Zn5MgO6 (P3m1, No. 156), neutral vacancy on the O sublattice (site 4 of 6), cell size N_atoms = 36 by GGA-PBE => average outward relaxation of the first-neighbor shell around the defect -0.186 Å, largest displacement of a host atom 0.261 Å
B2 NiAl (Pm-3m), neutral Ni vacancy, 32-atom cell by r2SCAN meta-GGA => average outward relaxation of the first-neighbor shell around the defect -0.043 Å, largest displacement of a host atom 0.043 Å
PtPd2 (I4/mmm), neutral Pd vacancy, 27-atom cell by GGA-PBE => average outward relaxation of the first-neighbor shell around the defect -0.047 Å, largest displacement of a host atom 0.056 Å
PdAu (R-3m), neutral Au vacancy, 32-atom cell by r2SCAN meta-GGA => average outward relaxation of the first-neighbor shell around the defect -0.052 Å, largest displacement of a host atom 0.076 Å
InSc2La3N6 (P3m1, No. 156), neutral vacancy on the N sublattice (site 1 of 6), cell size N_atoms = 36 by GGA-PBE => average outward relaxation of the first-neighbor shell around the defect 0.186 Å, largest displacement of a host atom 0.307 Å
NbTiSr2O6 (P4/mmm, No. 123), neutral vacancy on the O sublattice (next to 2 Ti), cell size N_atoms = 30 by DFT-LDA => average outward relaxation of the first-neighbor shell around the defect 0.060 Å, largest displacement of a host atom 0.175 Å
ordered Ga0.5Al0.5Sb (P3m1, No. 156), neutral Al antisite on the Ga site, cell size N_atoms = 36 by r2SCAN meta-GGA => average outward relaxation of the first-neighbor shell around the defect 0.010 Å, largest displacement of a host atom 0.011 Å
ordered Ta0.5Nb0.5P2 (Cm, No. 8), neutral vacancy on the Nb sublattice, cell size N_atoms = 36 by GGA-PBE => average outward relaxation of the first-neighbor shell around the defect -0.037 Å, largest displacement of a host atom 0.395 Å
AlPd4RuI2 (I4/mmm, No. 139), neutral vacancy on the Ru sublattice, cell size N_atoms = 32 by PBE+D3(BJ) => average outward relaxation of the first-neighbor shell around the defect -0.069 Å, largest displacement of a host atom 0.196 Å
ZrHf2Y (Pmm2, No. 25), neutral vacancy on the Hf sublattice (next to 6 Hf, 2 Y and 4 Zr), cell size N_atoms = 32 by r2SCAN meta-GGA => average outward relaxation of the first-neighbor shell around the defect 0.020 Å, largest displacement of a host atom 0.214 Å
SnHfO4 (Cmmm, No. 65), neutral Sn antisite on the Hf site, cell size N_atoms = 24 by GGA-PBE => average outward relaxation of the first-neighbor shell around the defect -0.001 Å, largest displacement of a host atom 0.012 Å
SnGe3Se2Te2 (Pm, No. 6), neutral Te antisite on the Ge site (site 2 of 3), cell size N_atoms = 32 by rVV10 => average outward relaxation of the first-neighbor shell around the defect 0.085 Å, largest displacement of a host atom 0.368 Å